DFT results

With r²SCAN+rVV10, we obtain for CdIn2GeAs4 [I-42m] (remark: without LO-TO splitting) a top zone-centre optical mode of 258 cm-1.
With r²SCAN, we obtain for Gd2MoO6 [I41/acd, no. 142] (temp. 300 K) a cutoff frequency for 50% of the phonon heat transport of 97 cm-1 and a cutoff frequency for 90% of the phonon heat transport of 458 cm-1.